Within r2SCAN, Ti3Nb2Ir [Cmmm] is found to have a field gradient Vzz (Ir) of -4.71 ×10²¹ V/m², a field gradient's asymmetry (Ir) of 0.10, a quadrupole coupling size (Ir) of 92.9 MHz and a highest NQR line (Ir) of 46.5 MHz.
Within r2SCAN with hybrid band edges, amorphous Al0.7Pr0.3O1.5 on 4H-SiC (remark: a learned potential made the glass; this method failed a lab check: barrier for electrons; 4f levels left out) is found to have an electron barrier of 1.028 eV.
O4SSr [P21/c] (temperature: 600 K) was studied in r2SCAN, where its lattice thermal conductivity within one 100 nm grain (a) equals 1.4 W/(m K) and its lattice thermal conductivity within one 100 nm grain (b) equals 1.1 W/(m K).
Within GW (G₀W₀@r2SCAN), Cu2MgSiSe4 [Pmn21] is found to have a computed band gap of 2.2 eV.
The 197Au Mössbauer resonance in Mg-Rh-Pt-Au compound Mg4RhPt2Au [R-3m] was studied in r2SCAN, where its quadrupole splitting (Au) equals 0.24 mm/s, its field gradient Vzz (Au) equals 2.28 ×10²¹ V/m² and its field gradient's asymmetry (Au) equals 0.00.
MoO(SO4) [P-1] (at 300 K) was studied in r2SCAN+U, where its lattice thermal conductivity within one 100 nm grain (a) equals 3.8 W/(m K), its lattice thermal conductivity within one 100 nm grain (b) equals 3.6 W/(m K) and its lattice thermal conductivity within one 100 nm grain (c) equals 4.3 W/(m K).
potassium mercury iodide (KHgI3) [Pna21] was studied in r2SCAN+rVV10, where its quadrupole coupling size (Hg) equals 373 MHz and its highest NQR line (Hg) equals 187 MHz.
La6RuRhIn2 [R-3] was studied in r2SCAN, where its elastic constant (C15) equals -0.4 GPa.
Within r2SCAN with spin–orbit coupling, titanium iron aluminum silicide (Ti3FeAl3Si2) [P-62m] is found to have a magnetic anisotropy constant of -0.063 MJ/m³ and a magnetic anisotropy energy of -0.052 meV per magnetic atom.
Nb on Zr's site in SrZr(PO4)2 [P-1] (in the growth that favours it most) was studied in r2SCAN with HSE06 band edges, where its formation energy with Fermi level at valence band top (charge +1) equals -3.01 eV, its formation energy with Fermi level at valence band top (charge 0) equals 0.55 eV and its formation energy with Fermi level at valence band top (charge -1) equals 5.39 eV.
Within r2SCAN+rVV10, cesium gold iodide (CsAuI2) [C2/m] is found to have a field gradient Vzz (Au) of -38.0 ×10²¹ V/m² and a field gradient's asymmetry (Au) of 0.28.
Within r2SCAN with HSE06 band edges, a substitutional Cl impurity at the O site (Cl_O) in BaO3Si [R-3m] (18h site at (0.14, 0.86, 0.56), under the most favorable growth conditions for the defect) (remark: further charges may be stable) is found to have a formation energy with Fermi level at valence band top (charge +1) of -0.23 eV.